Compound & System & Method & Remark & Result \\
\hline
wurtzite AlN(0001) capacitor with short-circuited Pt(111) electrodes & 8 cation planes thick, fcc Pt strained to fit the film, single domain, with 1/3 O added for each outermost cation at its top interface, polarized away from the top interface, planes counted from the interface that the polarization points away from & r²SCAN+rVV10 & not checked against measurements; an electrode reconstructed; an interface reacted & average Bader charge of the cations in cation plane 1 2.41 e; average Bader charge of the cations in cation plane 2 2.40 e; average Bader charge of the cations in cation plane 3 2.40 e; average Bader charge of the cations in cation plane 4 2.40 e; average Bader charge of the cations in cation plane 5 2.40 e; average Bader charge of the cations in cation plane 6 2.40 e \\
short-circuited Ir(110)/HfO$_2$(100)/Ir(110) capacitor with a tetragonal (P42/nmc) film & 8 cation planes thick, clamped to the polar phase's lattice, pseudocubic indices, fourfold axis in the plane along the polar phase's long axis, fcc Ir strained to fit the film, abrupt single-domain model, planes counted from an interface, mean of both sides & r²SCAN+rVV10 & not checked against measurements & average Bader charge of the cations in cation plane 1 2.52 e; average Bader charge of the cations in cation plane 2 2.65 e; average Bader charge of the cations in cation plane 3 2.66 e; average Bader charge of the cations in cation plane 4 2.66 e \\